When NiCu3 (space group I4/mmm, tetragonal) is calculated with DFT (r2SCAN), the per-atom electron population of the occupied Ni(3d) states is 9.0, the occupied Ni 3d band center relative to the Fermi level is -1.37 eV, the per-atom electron population of the occupied Cu(3d) states is 9.8 and the occupied Cu 3d band center relative to the Fermi level is -2.97 eV.
When CrAl6 (space group Cmcm) is calculated with DFT (r2SCAN), the per-atom electron population of the occupied Cr(3d) states is 5.6, the occupied Cr 3d band center relative to the Fermi level is -1.75 eV, the per-atom electron population of the occupied Al(3p) states is 2.1 and the occupied Al 3p band center relative to the Fermi level is -4.03 eV.
We ran DFT (r2SCAN) on Sc3Ru2Ir (space group P4/mmm, tetragonal) and found that its per-atom electron population of the occupied Sc(3d) states is 1.8, its occupied Sc 3d band center relative to the Fermi level is -2.00 eV, its per-atom electron population of the occupied Ru(4d) states is 7.6, its occupied Ru 4d band center relative to the Fermi level is -1.65 eV, its per-atom electron population of the occupied Ir(5d) states is 8.1 and its occupied Ir 5d band center relative to the Fermi level is -2.58 eV.
We ran DFT (r2SCAN) on TaCrP4 (space group Cm) and found that its per-atom electron population of the occupied Ta(5d) states is 4.2, its occupied Ta 5d band center relative to the Fermi level is -3.46 eV, its per-atom electron population of the occupied Cr(3d) states is 5.2, its occupied Cr 3d band center relative to the Fermi level is -2.46 eV, its per-atom electron population of the occupied P(3p) states is 3.4 and its occupied P 3p band center relative to the Fermi level is -4.08 eV.